Simulation summary

Experiment gives CoSi (P213) a density of 6.57 g/cm³. At the r²SCAN level, CoSi (P21/c) shows a ρ of 6.87 g/cm³, an E_compound − E_competing phases of 22 meV atom⁻¹, a cohesive energy of 5.14 eV per atom and a DOS at E_F of 0.20 per eV per atom.

According to r2SCAN+U, HfMoO4 (P4/mmm) has a ρ of 8.98 g/cm³ and an E_compound − E_competing phases of 52 meV atom⁻¹.

Measurements on Au (Fm-3m) find a density of 19.3 g/cm³ (native gold) and a cohesive energy of 92 kcal/mol (evaporation energy). At the r²SCAN level, Au shows a ρ of 18.65 g/cm³, an E_compound − E_competing phases of 2 meV atom⁻¹, a cohesive energy of 3.42 eV per atom and a DOS at E_F of 0.27 per eV per atom.

At the r²SCAN level, SiSn3 (P-1) (no spin) shows a ρ of 5.14 g/cm³, a cohesive energy of 3.55 eV per atom and a DOS at E_F of 0.046 per eV per atom.

At the r2SCAN+rVV10 level, Ga2Nb3S6 (R32) shows a ρ of 4.49 g/cm³, an E_compound − E_competing phases of 88 meV atom⁻¹, a cohesive energy of 5.13 eV per atom and a DOS at E_F of 0.26 per eV per atom.

According to r2SCAN+rVV10, F5Sb2 (P21) has a ρ of 4.87 g/cm³, an E_compound − E_competing phases of 57 meV atom⁻¹ and a cohesive energy of 3.77 eV per atom.

At the r2SCAN+rVV10 level, O5SnZn3 (P63/mmc) shows a ρ of 5.60 g/cm³, an E_compound − E_competing phases of 194 meV atom⁻¹ and a cohesive energy of 4.10 eV per atom.

According to r²SCAN, CuIn5Sr (C2/c) has a ρ of 6.71 g/cm³, an E_compound − E_competing phases of 3 meV atom⁻¹, a cohesive energy of 2.84 eV per atom and a DOS at E_F of 0.26 per eV per atom.

According to optB86b-vdW, Bi2K3Na (P-3m1) has a ρ of 3.60 g/cm³, an E_compound − E_competing phases of 267 meV atom⁻¹ and a DOS at E_F of 0.46 per eV per atom.

According to r²SCAN, B2BaC2 (I4/mcm) has a ρ of 4.57 g/cm³, an E_compound − E_competing phases of 29 meV atom⁻¹ and a cohesive energy of 6.23 eV per atom.

According to r²SCAN, GeO3Pt (P-1) has a ρ of 9.99 g/cm³, an E_compound − E_competing phases of 64 meV atom⁻¹, a cohesive energy of 4.84 eV per atom and a DOS at E_F of 0.16 per eV per atom.

According to r²SCAN, Fe5Sc3V (R-3m) has a ρ of 5.69 g/cm³, an E_compound − E_competing phases of -7 meV atom⁻¹, a cohesive energy of 4.60 eV per atom and a DOS at E_F of 0.39 per eV per atom.

At the r²SCAN level, Ag2O4ScY (P2/c) shows a ρ of 5.68 g/cm³, an E_compound − E_competing phases of 16 meV atom⁻¹ and a cohesive energy of 5.63 eV per atom.

According to r2SCAN+rVV10, Ni3P3V (P21/m) has a ρ of 6.33 g/cm³, an E_compound − E_competing phases of 56 meV atom⁻¹, a cohesive energy of 4.92 eV per atom and a DOS at E_F of 0.42 per eV per atom.

Experimentally, CrF3 (rhombohedral, R-3c) has a density of 3.8 g/cm³. According to r2SCAN+U+rVV10, CrF3 (P6322) has a ρ of 4.18 g/cm³.

Measurements on O2V (P21/c) find a density of 4.65 g/cm³ (specific gravity). According to r2SCAN+U, O2V (I-4) has a ρ of 2.01 g/cm³.